DFT results

Compound; Space group; Case; Method; Result
Li2NiF6; P-31m; -; r2SCAN+U; B_0 68 GPa
Fr2I6NaSb; No. 87; -; r2SCAN+rVV10; volume 45 Å³/atom
H2LiNi; No. 123; -; phonons alone in r2SCAN, at 300 K; electronic mean free path ℓ at T = 300 K calculated with r²SCAN 23.0 nm
Cd5H2O6; No. 164; -; r2SCAN+D4, at 0 K, by one route; spontaneous polarisation 0.0 μC/cm²
CsK3AuSb; Cmcm; -; r²SCAN; theoretical minimum direct energy gap 0.85 eV
LiCaLaN2; P3m1; -; GW (G₀W₀@r2SCAN); theoretical energy band gap 2.7 eV
magnesium orthogermanate (Mg2GeO4); No. 74; temperature: 300, bands: hse06, carriers: electrons, doping: 19; AMSET (r2SCAN's bands fitted to HSE06's, with spin-orbit coupling); "AMSET-calculated electron mobility μ_e at 300 K 204 cm²/(V s); AMSET-calculated n-type mobility at 300 K along the axis with the second-highest mobility 213 cm²/(V s); Fröhlich scattering fraction for electrons in the impurity-free crystal at 300 K 97 %; 1/τ_POP (electrons, pure crystal, 300 K) 24.2 per ps; electron drift mobility μ computed using AMSET at a carrier density of 10¹⁹ cm⁻³ and 300 K 112 cm²/(V s); electrical conductivity at an electron concentration of 10¹⁹ cm⁻³ and 300 K (AMSET) 180 S/cm"
SnSrTl; No. 186; -; r²SCAN; volume 33 Å³/atom